When tetragonal HfZrTiGeO8 in I-4 is calculated with DFT (PBEsol) (remark: doubtful: the cell and its end members may not have kept one structure), the energy of mixing from HfZrTi2O8 and HfZrGe2O8 in the I-4 structure is -9.115 meV/atom.